We ran HSE06 ΔSCF on r2SCAN geometries on an In atom (neighbours O at 2.06, 2.08, 2.10, 2.18 and 2.30 Å; nearest metal Zn at 3.04 Å) in amorphous In-Zn oxide (In:Zn = 1:3) (defect-free, quenched sample 5) (remark: not checked against measurements; a learned potential made the glass) and found that its core-level In 3d binding-energy shift (relative to its element's mean in the defect-free film) is 0.01 eV.
When vanadium (V, which isn't a vacancy) on Si's site in Si2N2O (Cmc21) (charge 0, spin 1/2, about C1 symmetry, nucleus: O with 1 Si at 1.62 Å and 1 V at 1.75 Å, 1.75 Å from the atom with the most spin) is calculated with PBEsol on HSE06 geometries, the isotropic ¹⁷O hyperfine coupling a is 5.20 MHz, the axial ¹⁷O hyperfine coupling b (A∥ = a + 2b) is -3.07 MHz, the quadrupole coupling eQVzz/h of ¹⁷O is -2.74 MHz and the net spin on the atom (in its Voronoi cell) is 0.011 electrons.
When a single In atom adsorbed at a close-packed step of Al(100) is calculated with transition-state theory on PBEsol with r2SCAN+rVV10's prefactor (remark: the same calculation in r2SCAN+rVV10 missed its lab check on barriers), the rate per path of hopping on the terrace (25 °C) is 1.5e+07 s⁻¹, the rate per path of hopping on the terrace (100 °C) is 1.6e+08 s⁻¹, the rate per path of hopping on the terrace (250 °C) is 2.3e+09 s⁻¹ and the rate per path of hopping on the terrace (400 °C) is 1e+10 s⁻¹.
We ran PBEsol on HSE06 geometries on the Sc_Hf defect in HfO2 (Pca21) (charge +1, spin 1, about C1 symmetry, nucleus: Hf with 7 O at 2.09 to 2.22 Å, 2.14 Å from the atom with the most spin) (remark: a lower, rearranged state exists; the electron may be partly the host's own; the isotropic part lacks core polarization) and found that its isotropic ¹⁷⁷Hf hyperfine coupling a is -7.73 MHz and its axial ¹⁷⁷Hf hyperfine coupling b (A∥ = a + 2b) is -0.28 MHz.
When an O atom (bonded to 4 Ga; 3.97 Å from the defect) at interstitial H (charge +1; as a hydroxyl; nearest metals Ga at 2.4 Å, Ga at 2.5 Å, Ga at 2.5 Å, Ga at 2.6 Å and Ga at 3.0 Å) in Ga2O3 in the amorphous state is calculated with r2SCAN meta-GGA (remark: such values missed their lab check; a learned potential made the glass), the quadrupole coupling C_Q of ¹⁷O is 2.21 MHz and the field-gradient asymmetry η is 0.40.
When Ga on Si's site next to interstitial Cu in alpha-quartz SiO2 (P3221) (charge -1, spin 1/2, about C1 symmetry, nucleus: Si with 4 O at 1.64 to 1.72 Å and 1 Cu at 2.34 Å, 2.34 Å from the atom with the most spin) is calculated with DD-PBE0 on HSE06 geometries (remark: this charge is never the stable one; the isotropic part lacks core polarization), the isotropic ²⁹Si hyperfine coupling a is -332 MHz and the axial ²⁹Si hyperfine coupling b (A∥ = a + 2b) is -23.9 MHz.
We ran rev-vdW-DF2 on AlI3 adsorbed on the PF3-precovered (3.3 nm⁻²), Al/Co-terminated CoAl(110) surface (periodic surface cell of 0.91 square nanometres) (remark: an adsorbed state may be short-lived) and found that its shortest bond from adsorbate Al to surface Co is 2.31 Å, its shortest bond from adsorbate Al to surface Al is 3.00 Å, its shortest bond from adsorbate I to surface Co is 2.60 Å, its shortest bond from adsorbate I to surface Al is 3.03 Å and its longest Al-I bond length within the adsorbate is 2.83 Å.
When the etch step *TaBr + *Br → TaBr2(g) (the Ta is an adatom, and takes Br from the terrace) on Ta(110) with 0.8×10¹⁴ Br/cm² on its terrace (in-plane supercell area: 1.23 nm2) is calculated with r2SCAN+rVV10 (remark: not checked against measurements; the open-shell product is less sure), the reaction energy (to the separated products) is 6.53 eV and the desorption energy of the gaseous product is 6.19 eV.
When an O atom (neighbours Ga at 1.84 Å (which has 3 O), Ga at 1.84 Å (4 O), Ga at 1.92 Å (5 O); 3.07 Å from the defect) at an O vacancy (charge +1; the missing O was bonded to 2 Ga and 1 Zn; nearest metals Ga at 1.6 Å, Ga at 2.0 Å, Zn at 2.4 Å, Zn at 3.1 Å and Zn at 3.2 Å) in amorphous gallium zinc oxide with an atomic Ga:Zn ratio of 1:1 is calculated with r2SCAN meta-GGA (remark: a learned potential made the glass; this form is never the stable one in HSE06), the net s spin on the atom (in its PAW sphere) is 0.005 electrons and the net p spin on the atom (in its PAW sphere) is 0.059 electrons.
When the reaction N-Ta(NH2)2(NMe2)2* + NH3 → N-Ta(NH2)3(NMe2)* + HNMe2 (co-reactant's ligand exchange; following N-H* + Ta(NMe2)5 → N-Ta(NMe2)4* + HNMe2 and then N-Ta(NMe2)4* + NH3 → N-Ta(NH2)(NMe2)3* + HNMe2 and then N-Ta(NH2)(NMe2)3* + NH3 → N-Ta(NH2)2(NMe2)2* + HNMe2; the grafted Ta is bonded to one NH of the surface) on (0001)-oriented beta-Si3N4 with surface concentrations of 6.0 NH2/nm2 and 6.0 NH/nm2 (computational cell spanning 1.50 nm^2) is calculated with transition-state theory on HSE06-D3(BJ)//r2SCAN+rVV10 (remark: r2SCAN+rVV10 missed its lab check on barriers), the log10 of the rate constant of crossing the barrier in s⁻¹ (from the adsorbed state, 300 °C) is 4.4 and the log10 of the rate constant of crossing the barrier in s⁻¹ (from the adsorbed state, 400 °C) is 5.5.
When the Ba_Zr defect in monoclinic ZrO2 (net magnetization 1 μB (q = -1), 0 μB (q = -2)) is calculated with HISS (remark: one charge is never the lowest (negative U); the host also self-traps holes; from an extrapolated curve; such barriers missed their lab check, and real ones can be far lower), the classical capture barrier from the configuration-coordinate curves (hole capture at charge -2) is 0.06 eV.
We ran r2SCAN on HSE06 geometries on the Y_Zr–Ti_Hf center in HfZrO4 (Pc) (polar orthorhombic phase, Hf and Zr in alternate (001) planes, charge 0, spin 1/2, about C1 symmetry, nucleus: Ti with 7 O at 1.93 to 2.29 Å, part of the defect, 2.03 Å from the atom with the most spin) (remark: transition-metal guests' couplings missed their lab check; a lower, rearranged state exists; the orbital term is left out, and may be large; in a test radical the isotropic part was over 25% off the all-electron value) and found that its axial ⁴⁷Ti hyperfine coupling b (A∥ = a + 2b) is -0.23 MHz.
When one C atom on free-standing monolayer h-BN, four-atom hole around one B (that B and its three neighbours removed) (landing-site geometry) is calculated with r2SCAN+rVV10 (remark: bonds of the sheet break open), the distance from the sheet's mid-plane is 0.12 Å, the Bader charge of C is -1.48 e, the magnetic moment in the PAW sphere of C is 0.82 μB, the shortest distance from the guest C to the sheet's B is 1.49 Å, the largest displacement of an atom of the sheet is 0.34 Å and the net spin moment is 2 μB.
When Mg transport along the coincidence interface of Cu(111) with β-Si3N4(0001) (9:1 supercell match, relative rotation 0°, with the strain (-0.3% and -0.3%) applied to Si3N4) is calculated with RPBE (remark: the same calculation in r2SCAN missed its lab check; an idealized interface; may depend on the cell's width), the energy of the Mg interstitial or interstitialcy above the most stable state of Mg there is 0.23 eV.
We ran PBE0-D3(BJ) on r2SCAN+rVV10 geometries on the reaction Si-CH3 + CH3OH → Si-OCH3 + CH4 of one molecule with one Si-CH3 bond in hydrogenated amorphous silicon carbide (a-SiC:H, 42 at.% H, Si40C44H60 cell) (minimum encountered when sampling such bonds) (remark: the same calculation in r2SCAN+rVV10 missed its lab check on reaction energies; the glass is a bond-switching model) and found that its reaction energy (from the free gas and the empty glass, with the by-product removed to the gas, negative if favourable) is -1.35 eV.
When parallel bilayer GaS sliding from the AbbA BccB to the AbbA CaaC configuration (+4% in-plane biaxial strain, sites labeled bottom to top, uppercase for anions and lowercase for cations) is calculated with rev-vdW-DF2 (remark: not checked against measurements), the energy of a shear domain wall (Frenkel-Kontorova model) is 0.702 eV/nm, the energy of a tensile domain wall (Frenkel-Kontorova model) is 1.079 eV/nm and the width of a tensile domain wall (Frenkel-Kontorova model) is 5.77 nm.